First-principles data

With DFT-PBEsol, we obtain for Al3CrHg2O8 (No. 166) a V/N of 11 Å3/atom.
With DFT-HSE06, we obtain for ZnAl4As4Se (R3m) a theoretical band gap of 2.2 eV.
Calculations on C13H12N2O2 (No. 2) (under an applied pressure of 3 GPa) with HSE06+D3(BJ) yield a theoretical band gap of 3.4 eV.
Calculations on In2MgSiN4 (No. 121) with DFT-r2SCAN yield a ΘD (elastic) of 537.2 K.
With DFT-PBEsol, we obtain for Ga2Cu2La (No. 129) a formation energy per atom of -0.5 eV/atom.
With SevenNet-l3i5 (machine-learned potential), we obtain for GaAg2Au2 (No. 127) (remark: without LO-TO splitting) a highest Γ-point phonon frequency of 195 1/cm.
With MACE-MPA-0 (machine-learned potential), we obtain for AgCuPd8 (No. 83) a bulk modulus B0 of 138 GPa.
With DFT-r2SCAN, we obtain for TiTl2FCl4 (No. 123) a highest spin moment of any atom of 0.869 Bohr magnetons.